First-principles data

| Formula | Space group | Method | Elastic constant C44 [GPa] | Poisson's ratio (Hill average) | Longitudinal speed of sound in a polycrystal [km/s] | Transverse speed of sound in a polycrystal [km/s] | Elastic Debye temperature [K] |
|---|---|---|---|---|---|---|---|
| K2MgSnTe4 | I-42m | PET-OMAD-S (machine-learned potential) | 11.08 | 0.247 | 2.862 | 1.659 | 171.1 |